DFT results

## tetragonal BiGa$_4$AgRh$_2$Ni$_3$ [P4/nmm]
r2SCAN results
crystal density: 10.15 g/cc
E$_{compound}$ − E$_{competing}$ phases: 66 meV per atom
atomisation energy per atom: 4.13 eV/atom
DOS at E$_F$: 0.31 per eV per atom

## olivine-type SnCa$_2$S$_4$
r2SCAN+rVV10 results
E$_f$: -1.6 eV/atom

## CdSiP2 [I-42d], Ag on Cd's site
r2SCAN+rVV10, against HSE06's band edges results
depth of the defect's deepest level from the nearer band edge: 0.59 eV
silver acceptor ionization energy: 0.59 eV

## orthorhombic RhAgTe$_4$ [Cmcm]
r2SCAN+rVV10 results
bulk modulus B: 52 GPa

## C49 HfSi2 [Cmcm]
OFR2 results
crystal density: 8.07 g/cc
DOS at E$_F$: 0.22 per eV per atom
experiment: density = 8030 kg/m³ (C49)

## tetragonal CuNi$_2$Si [P4/mmm]
r2SCAN results
crystal density: 8.01 g/cc
E$_{compound}$ − E$_{competing}$ phases: 101 meV per atom
atomisation energy per atom: 4.76 eV/atom
DOS at E$_F$: 0.41 per eV per atom

## trigonal Zr$_5$CsN$_6$ [P$\bar{3}$m1]
r2SCAN+rVV10 results
E$_f$: -1.8 eV/atom

## orthorhombic Co$_2$MoScSiAs [Pmn2$_1$]
r2SCAN+rVV10 results
volume: 13 Å3/atom

## hexagonal YLuO$_3$ [P6$_3$/mmc]
r2SCAN+rVV10 results
crystal density: 7.14 g/cc
E$_{compound}$ − E$_{competing}$ phases: 78 meV per atom
atomisation energy per atom: 7.34 eV/atom

## tetragonal HfO$_2$(101) surface [P4$_2$/nmc]
r2SCAN results
surface energy: 1.3 J m-2

## orthorhombic Au$_5$Ag$_2$CuPt$_4$ [Amm2]
r2SCAN results
volume: 16 Å3/atom

## monoclinic Mo$_2$HfO$_8$ [C2/c]
HSE06 results
magnetization M: 0.0 μB/atom

## hexagonal TaIn$_4$Ni$_8$Te$_8$ [P6$_3$/mmc]
r2SCAN+rVV10 results
crystal density: 8.29 g/cc
E$_{compound}$ − E$_{competing}$ phases: 63 meV per atom
atomisation energy per atom: 3.98 eV/atom
DOS at E$_F$: 0.59 per eV per atom

## Ca3Co4Si4 [I-43m]
r2SCAN results
crystal density: 4.37 g/cc
E$_{compound}$ − E$_{competing}$ phases: 8 meV per atom
atomisation energy per atom: 4.49 eV/atom
DOS at E$_F$: 0.64 per eV per atom

## MgSn3Si2Te8 [R-3m]
r2SCAN+rVV10 results
volume: 32 Å3/atom

## trigonal TiZr$_2$Pb$_3$O$_9$ [P3m1]
G0W0@r2SCAN (with r2SCAN's spin-orbit coupling added) results
theoretical direct bandgap E$_g$,dir (G0W0 with SOC): 4.42 eV
theoretical difference between the direct and fundamental band gaps (G0W0+SOC): 0.00 eV

## YCd2AsSe2 [P-3m1]
r2SCAN+rVV10 results
bulk modulus B: 59 GPa

## triclinic RhAgO$_3$ [P$\bar{1}$]
r2SCANh results
theoretical minimum direct energy gap: 0.55 eV
crystal density: 6.81 g/cc
E$_{compound}$ − E$_{competing}$ phases: 117 meV per atom

## monoclinic TaMgYCaO$_6$(010) surface [Pc], against: SiC
r2SCAN results
remark: about 0.4 eV more on a face of like energy
semilocal ionization energy: 7.03 eV
CBM depth below vacuum (semi-local functional): 2.11 eV

## tetragonal ReZnSiO$_2$N$_2$ [P$\bar{4}$m2]
r2SCAN results
electronic part of the relative permittivity at the r²SCAN level: 5.79

## ZrZn3 [P63/mmc], temperature: 1000
PET-MAD, by classical dynamics at 300 K results
linear CTE at 300 K (MD, universal potential): 14.0 ×10⁻⁶ K⁻¹

## Ba2PbTiO6 [Fm-3m], (100) surface, on: anion
r2SCAN results
E$_{ads}$(H) on an anion: -1.63 eV

## cubic Sc$_2$CO(100) surface [Fd$\bar{3}$m]
r2SCAN results
remark: on (100), N next to Sc, H to C and Sc
r2SCAN NH$_3$* dissociation barrier: 0.46 eV
TS energy for NH$_3$ bond scission calculated with the r2SCAN meta-GGA: -0.32 eV

## monoclinic ZrO$_3$H$_2$ [P2$_1$/c]
r2SCAN results
magnetization M: 0.0 μB/atom

## RuOsTe4 [P2/m]
r2SCAN+rVV10 results
volume: 23 Å3/atom

## triclinic Zr$_{15}$Pd$_2$Mg$_{31}$O$_{64}$ [P1]
HSE06 results
theoretical band gap: 2.6 eV

## tetragonal TaAlO$_4$(110) surface [I4$_1$md], slab: large
the study of adsorption in HSE06 (starting from r2SCAN's structures) results
ΔE$_{ads}$(OH) at the HSE06 level: 1.56 eV

## hexagonal InSc$_2$N(20$\bar{2}$1) surface [P6$_3$/mmc]
PBEsol results
surface energy: 1.4 J m-2

## trigonal Sb$_3$AsTe$_2$ [P3m1]
r2SCAN+D4 results
bulk modulus B: 33 GPa

## LiBiO2(OH)2 [P21/c]
r2SCAN+rVV10 results
volume: 9 Å3/atom

## rhombohedral ordered Ga$_{0.5}$Al$_{0.5}$Sb [R3m]
r2SCAN+rVV10 results
magnetization M: 0.0 μB/atom

## tetragonal Mo$_9$CoBa$_{10}$O$_{40}$ [I$\bar{4}$]
r2SCAN+U results
crystal density: 4.88 g/cc
E$_{compound}$ − E$_{competing}$ phases: 34 meV per atom